| Formula | System | Theory | Remark | Result |
|---|---|---|---|---|
| Ba-substituted m-phase Hf0.75Zr0.25O2 (P21/c) with a Ba cation fraction of 3.12% and a compensating O-vacancy fraction of 1.56% | fully relaxed, single Hf23Zr8BaO63 SQS | r2SCAN+rVV10 | - | mean static permittivity (at fixed strain) 18.2; lowest principal static permittivity (at fixed strain) 15.1; middle principal static permittivity (at fixed strain) 19.4; highest principal static permittivity (at fixed strain) 20.2 |
| (Sc, P)-codoped t-Hf0.5Zr0.5O2 (P42/nmc) with dopants on 3.12% and 3.12% of cation sites, respectively | fully relaxed, single Hf15Zr15ScPO64 SQS | DFT (LDA) | the same calculation in r2SCAN+rVV10 missed its lab check; functionals disagree widely | mean static permittivity (at fixed strain) 40.4; lowest principal static permittivity (at fixed strain) 24.9; middle principal static permittivity (at fixed strain) 47.2; highest principal static permittivity (at fixed strain) 49.1 |
| perovskite SrTiO3 with 1 Zn for Ti and 2 Nb for Ti in 4 formula units | lowest arrangement found, stress-free, space group P1, pseudocubic axes a ≤ b ≤ c, single domain at 0 K and fixed strain | r2SCAN+rVV10 with PBEsol's Born charges and ε∞ | this method missed its lab check; a very soft mode makes the permittivity uncertain along one axis; the cell is polar, so this may be a frozen ferroelectric's response; omits the quantum motion that keeps real SrTiO3 non-polar | mean static permittivity 146; static permittivity along a 322; static permittivity along b 63.4; static permittivity along c 53.0 |
| monoclinic polymorph of Hf0.5Zr0.5O2 (space group P21/c) | ε_xx = ε_yy = 0% referred to the polar phase's (011) plane, this phase's own lowest-energy orientation, one SQS realization, Hf16Zr16O64 | DFT (r2SCAN) | not checked against measurements | mean static permittivity (at fixed strain) 25.1; static permittivity normal to the film (at fixed strain, with its long axis at about 45° to the film's normal, its twofold axis in the film's plane and the normal within its acute angle) 20.5; mean optical permittivity 4.71; lowest principal static permittivity (at fixed strain) 17.1; middle principal static permittivity (at fixed strain) 26.9; highest principal static permittivity (at fixed strain) 31.3 |